Compound & System & Functional & Remark & Core-level Ge 3d5/2 binding energy (from the vacuum level of the adsorbate-free surface, calibrated to one measured line) [eV] & Core-level Ge 3d5/2 binding-energy shift (relative to the substrate's own line) [eV] \\
\hline
clean Ge(100)-p(2×2) with buckled dimers & surface Ge atom (bonded to 3 Ge, and to O of the adsorbate; 0.6 Å below the adsorbate-free surface's top heavy atom; one of 2 alike) beside intact adsorbed O2, adsorbed at a surface density of 0.78 × 10¹⁴ per cm² & PBEsol ΔSCF on r2SCAN+rVV10 geometries & a 3p hole stands in for the 3d one; at best metastable, as a reacted form is lower & 33.91 & 0.09 \\